compound; space group; case; functional; remark; result
4H-SiC; P6_3mc, No. 186; Hf dopant on a C site, site 2b, first coordination shell 4 × Si, average site–Si distance 1.88 Å; G₀W₀@r2SCAN + r2SCAN relaxation energies; "spin-orbit coupling matters here, and is left out; less sure for a partly filled d or f shell; an unsure finite-size correction; the host's gap may be too narrow; not converged with the cell's size; not checked against measurements"; (+2/+3) CTL above the VBM 0.31 eV
diamond cubic Si; Fd-3m, No. 227; C interstitial complexed with a substitutional Ga impurity, most stable geometry for each charge state; r2SCAN; -; "acceptor ionization energy (−1/0) 0.53 eV; shift per unit pressure of the (0/-1) defect level measured from the valence band edge, E_T − E_V -7 meV/GPa; pressure coefficient of E_C − ε(0/-1) -11 meV/GPa"
monoclinic HfO2; P2_1/c, No. 14; Li interstitial complexed with a C dopant on an O site, most stable geometry for each charge state; r2SCAN; not checked against measurements; "acceptor ionization energy (−1/0) 2.13 eV; shift per unit pressure of the (0/-1) defect level measured from the valence band edge, E_T − E_V 18 meV/GPa; pressure coefficient of E_C − ε(0/-1) -12 meV/GPa"
beta-Si3N4; P6_3/m, No. 176; Sn dopant on a Si site, spin state with total moment 0 μB for defect charge 0 and 1 μB for defect charge -1; HSE06; one charge is never the lowest (negative U); "acceptor ionization energy (−1/0) 5.21 eV; (−1/0) CTL below the CBM 0.56 eV"
In on Sn's site beside a vacancy of S in free-standing monolayer 1T-SnS2; -; -; dielectric-dependent range-separated hybrid r2SCAN; such values missed their lab check; "(0/+1) CTL above the VBM 2.30 eV; donor ionization energy (0/+1) 1.28 eV; vacuum-aligned ε(+1/0) -5.72 eV; acceptor ionization energy (−1/0) 2.68 eV; (−1/0) CTL below the CBM 0.91 eV; vacuum-aligned ε(0/-1) -5.35 eV"
HfZrO4; Cmmm; Ti on Hf's site; HSE06; "less sure for a partly filled d or f shell; a charge may not be stable; the carriers may be the host's own; the host's gap may be too narrow; this method missed its lab check"; "(−2/−1) CTL above the VBM 5.04 eV; (−2/−1) CTL below the CBM 0.28 eV"
ZnInGaO4; R3m; Y on Zn's site; HSE06 + a hydrogenic model with r2SCAN's band mass; "the host's gap may be too narrow; this method missed its lab check"; "(0/+1) CTL above the VBM 3.01 eV; donor ionization energy (0/+1) 0.03 eV"
zinc-blende BN; -; Cl dopant on a N site; G₀W₀@r2SCAN + r2SCAN relaxation energies; "an unsure finite-size correction; the host's gap may be too narrow; not converged with the cell's size; not checked against measurements"; (+1/+2) CTL above the VBM 4.98 eV
monoclinic ZrO2; -; Pd dopant on a Zr site, most stable geometry for each charge state; r2SCAN; not checked against measurements; "(−2/−1) CTL above the VBM 1.80 eV; shift per unit pressure of the (-1/-2) defect level measured from the valence band edge, E_T − E_V 4 meV/GPa; pressure coefficient of E_C − ε(-1/-2) -3 meV/GPa"
cubic diamond (C); -; substitutional F impurity, spin state with total moment 1 μB for defect charge 0 and 2 μB for defect charge -1; r2SCAN; "may be a broken-symmetry spin state; this method missed its lab check"; "acceptor ionization energy (−1/0) 2.96 eV; (−1/0) CTL below the CBM 1.40 eV"
2H-MoS2; P63/mmc; Fe on Mo's site; r2SCAN+rVV10 with HSE06 band edges; "less sure for a partly filled d or f shell; a charge may not be stable; this method missed its lab check"; "(−2/−1) CTL above the VBM 1.25 eV; (−2/−1) CTL below the CBM 0.23 eV"
B-Ta2O5; C2/c, No. 15; Pt interstitial; r2SCAN with HSE06 band edges; "a lower state may be missing; spin-orbit coupling matters here, and is left out; less sure for a partly filled d or f shell; an unsure finite-size correction; the host's gap is unsure"; "(+2/+4) CTL above the VBM 2.58 eV; (+2/+4) CTL below the CBM 2.16 eV"
a-In-Ga-O (In:Ga = 1:1) containing an O_i defect; -; at a site where it rests at charge 0 as a peroxide ion, with O bonded to Ga at 1.89 Å, In at 2.21 Å, and O bonded to In at 2.15 Å, Ga at 2.27 Å, In at 2.37 Å; r2SCAN; "a learned potential made the glass; not checked against measurements, and a related check on crystals missed; one site in one model"; (−2/0) CTL above the VBM 0.75 eV
α-quartz SiO2; P3221; Sb on Si's site; G₀W₀@r2SCAN + r2SCAN relaxation energies; "the host's gap may be too narrow; not converged with the cell's size; not checked against measurements"; "(0/+1) CTL above the VBM 4.61 eV; acceptor ionization energy (−1/0) 5.02 eV"
sinoite (Si2N2O); -; B dopant on a Si site, most stable geometry for each charge state; HSE06; not checked against measurements; "(0/+1) CTL above the VBM 0.26 eV; shift per unit pressure of the (+1/0) defect level measured from the valence band edge, E_T − E_V 10 meV/GPa; pressure coefficient of E_C − ε(+1/0) 48 meV/GPa"
free-standing monolayer 2H-WS2 with V replacing W beside a missing S atom; -; -; HSE06; such values missed their lab check; "(−2/−1) CTL above the VBM 2.60 eV; (−2/−1) CTL below the CBM -0.24 eV; vacuum-aligned ε(-1/-2) -3.51 eV"